Computed values

- (110)-oriented tungsten with 4.7 × 10¹⁴ hydrogen atoms/cm² added to its bare surface, recoil ejection of W from the surface, kick along the outward normal to the W atom, which has 10 W-W and 2 W-H bonds to the surface and lies 1.11 Å below the highest atom, 0.85 nm² cell at 0 K: PBEsol on r²SCAN geometries (remark: the same calculation in r2SCAN missed its lab check on differences between elements' cohesive energies; the free atom's calculated spin isn't the real one's) energy to remove a neutral W atom to infinity without relaxation 11.58 eV
- NH2/NH-terminated a-Si3N4, reconstructed, then dosed with HF at 0.9 nm⁻², recoil ejection of SiF from the surface, kick along the outward normal to the group SiF as a whole, which has 3 Si-N bonds to the surface and whose Si lies 2.60 Å below the highest atom, 1.16 nm² cell at 0 K: r²SCAN+rVV10 on r²SCAN geometries (remark: not checked against measurements; a learned potential made the glass) energy to remove a neutral SiF fragment to infinity without any relaxation 12.87 eV
- (0001)-oriented ruthenium with 1.3 × 10¹⁴ bromine atoms/cm² added to its bare surface, recoil ejection of Br from the surface, kick along the outward normal to the Br atom, which has 3 Br-Ru bonds to the surface and is outermost, 0.76 nm² cell at 0 K: DFT (r2SCAN) (remark: this method missed its lab check on differences between elements' cohesive energies) energy to remove a neutral Br atom to infinity without relaxation 3.71 eV
- a-HfO2 dosed with 10.0 HF per nm², starting from the bare surface, recoil ejection of H from the surface, kick along the outward normal to the H atom, which has 1 H-F bond to the surface and lies 2.12 Å below the highest atom, 1.19 nm² cell at 0 K: r²SCAN+rVV10 on r²SCAN geometries (remark: not checked against measurements; a learned potential made the glass) energy to remove a neutral H atom to infinity without relaxation 6.04 eV
- (111)-oriented aluminum with 1.2 × 10¹⁴ fluorine atoms/cm² added to its bare surface, recoil ejection of AlF from the surface, kick along the outward normal to the group AlF as a whole, which has 6 Al-Al bonds to the surface and whose Al lies 1.69 Å below the highest atom, 0.83 nm² cell at 0 K: PBEsol on r²SCAN geometries (remark: the same calculation in r2SCAN missed its lab check on differences between elements' cohesive energies) energy to remove a neutral AlF fragment to infinity without any relaxation 2.39 eV
- Si0.5Ge0.5(100)-(2×1), with one H on each dimer atom, then modified (added HF: 4.9 per nm²), recoil ejection of SiF3 from the surface, kick along the outward normal to the group SiF3 as a whole, which has 1 Si-Ge bond to the surface and whose Si lies 1.44 Å below the highest atom, 1.22 nm² cell at 0 K: RPBE on r²SCAN geometries (remark: not checked against measurements) energy to remove a neutral SiF3 fragment to infinity without any relaxation 2.78 eV
- bare tetragonal SrTiO3(001), TiO2-ended, recoil ejection of Sr from the surface, kick along the outward normal to the Sr atom, which has 12 Sr-O bonds to the surface and lies 1.85 Å below the highest atom, 1.21 nm² cell at 0 K: HSE06 on r²SCAN geometries (remark: not checked against measurements) energy to remove a neutral Sr atom to infinity without relaxation 11.51 eV
- Si(111) with an on-top H monolayer (one per top Si) plus an additional 0.9 HF per nm², recoil ejection of H from the surface, kick along the outward normal to the H atom, which has 1 H-Si bond to the surface and lies 0.69 Å below the highest atom, 1.15 nm² cell at 0 K: r²SCAN+rVV10 on r²SCAN geometries (remark: the same calculation in r2SCAN missed its lab check on differences between elements' cohesive energies) energy to remove a neutral H atom to infinity without relaxation 3.48 eV
- AlN(0001) with OH on three in four of the top Al atoms and H2O on the rest, recoil ejection of Al(OH) from the surface, kick along the outward normal to the group Al(OH) as a whole, which has 3 Al-N bonds to the surface and whose Al lies 2.28 Å below the highest atom, 1.00 nm² cell at 0 K: PBEsol on r²SCAN geometries (remark: not checked against measurements) energy to remove a neutral Al(OH) fragment to infinity without any relaxation 9.64 eV
- H-terminated Ge(111) (one H per surface Ge atom), recoil ejection of Ge from the surface, kick along the outward normal to the Ge atom, which has 4 Ge-Ge bonds to the surface and lies 2.34 Å below the highest atom, 1.25 nm² cell at 0 K: PBEsol on r²SCAN geometries (remark: the same calculation in r2SCAN missed its lab check on differences between elements' cohesive energies) energy to remove a neutral Ge atom to infinity without relaxation 7.66 eV
- H/TiN(100) at a coverage of 1.4 atoms/nm² on the initially bare surface, recoil ejection of TiH from the surface, kick along the outward normal to the group TiH as a whole, which has 5 Ti-N bonds to the surface and whose Ti lies 1.75 Å below the highest atom, 0.71 nm² cell at 0 K: DFT (r2SCAN) (remark: not checked against measurements) energy to remove a neutral TiH fragment to infinity without any relaxation 8.53 eV
- (100)-oriented molybdenum with 2.5 × 10¹⁴ nitrogen atoms/cm² added to its bare surface, recoil ejection of Mo from the surface, kick along the outward normal to the Mo atom, which has 9 Mo-Mo and 2 Mo-N bonds to the surface and lies 0.47 Å below the highest atom, 0.79 nm² cell at 0 K: RPBE on r²SCAN geometries (remark: the same calculation in r2SCAN missed its lab check on differences between elements' cohesive energies) energy to remove a neutral Mo atom to infinity without relaxation 6.56 eV
- rearranged form of amorphous Al2O3 with OH, then modified (OH replaced by F: 5.4 per nm²), recoil ejection of AlF from the surface, kick along the outward normal to the group AlF as a whole, which has 2 Al-O and 2 Al-F bonds to the surface and whose Al lies 1.39 Å below the highest atom, 1.11 nm² cell at 0 K: RPBE on r²SCAN geometries (remark: not checked against measurements; a learned potential made the glass) energy to remove a neutral AlF fragment to infinity without any relaxation 10.47 eV